{"formula": "otherwise hydrogen-saturated 2×1 silicon (001) surface", "case": "band of the Ge-H stretch of GeH bonded to three Si (one mode per cell) at the reacting site before the step I* + H* → HI(g) (at facing atoms of two dimer rows (Si-I and Ge-H)), in-plane cell area of 2.4 nm²", "xc": "GGA-PBEsol", "remark": "not checked against measurements", "infrared intensity (per cell, field normal to the surface) [km/mol]": 14}
{"formula": "low-cristobalite SiO2(101) (single-silanol coverage: 4.9 nm⁻²)", "case": "band of the O-H stretch of OH bonded to Si (2 modes per cell) at the reacting site before the step O-H* + SiH2I2 → O-SiH2I* + HI, in-plane cell area of 1.6 nm²", "xc": "GGA-PBEsol", "remark": "not checked against measurements; rough, from few k-points", "infrared intensity (per cell, summed over both in-plane directions) [km/mol]": 790}
{"formula": "hydroxylated (-111)-oriented monoclinic HfO2 surface with 2.3 × 10¹⁴ terminal and 2.3 × 10¹⁴ bridging OH per cm²", "case": "band of the bend of OH bonded to two Hf (mixed with the Hf-O stretch of OH bonded to two Hf; the 5th highest in wavenumber of 5 such; one mode per cell) at the reacting site after the step (O)2HfCl2* + H2O → (O)2HfCl(OH)* + HCl (earlier: HfCl4 binds at O-H and loses Cl as HCl, then the grafted group loses Cl as HCl to another O-H), in-plane cell area of 1.3 nm²", "xc": "rev-vdW-DF2", "remark": "not checked against measurements; the product may have lower forms", "infrared intensity (per cell, field normal to the surface) [km/mol]": 63}
{"formula": "β-Si3N4(0001) with 6.0 NH2 and 6.0 NH per nm²", "case": "band of the rock of NH2 bonded to Mo (one mode per cell) at the reacting site after the step N-MoCl4* + NH3 → N-MoCl3(NH2)* + HCl (earlier: MoCl5 binds at N-H and loses Cl as HCl; one surface proton had also moved), 1.5 nm² cell", "xc": "r²SCAN+rVV10", "remark": "not checked against measurements; the product may have lower forms", "infrared intensity (per cell, field normal to the surface) [km/mol]": 0.0}
{"formula": "fluorinated α-Al2O3(0001), with 15.3 bridging F per nm²", "case": "band of the skeletal bend at Al bonded to three F and three O (mixed with the symmetric Al-F stretch of F bonded to two Al; motion of the slab's own bonds; one mode per cell), in-plane cell area of 1.4 nm²", "xc": "r²SCAN+rVV10", "remark": "not checked against measurements; less sure, as it couples to atoms that were held", "infrared intensity (per cell, field normal to the surface) [km/mol]": 740}
{"formula": "(OH + H)/Ge(100)-(2×1) with one pair on every dimer and all pairs oriented alike along the row", "case": "band of the O-H stretch of OH bonded to Ge (the lower in wavenumber of 2 such; one mode per cell) at the reacting site after the step O-H* + HfCl4 → O-HfCl3* + HCl, in-plane cell area of 1.3 nm²", "xc": "r²SCAN+rVV10", "remark": "not checked against measurements; this method's intensities are noisy on Si and Ge, and weak ones by twofold or more; the product may have lower forms", "infrared intensity (per cell, field normal to the surface) [km/mol]": 7.9}
{"formula": "H-covered 4H-SiC(0001)", "case": "band of the Si-H stretch of SiH bonded to three C (one mode per cell) at the reacting site before the step SiH3(g) + H* → SiH4(g) (at a surface Si atom), in-plane cell area of 1.0 nm²", "xc": "GGA-PBEsol", "remark": "not checked against measurements", "infrared intensity (per cell, field normal to the surface) [km/mol]": 13}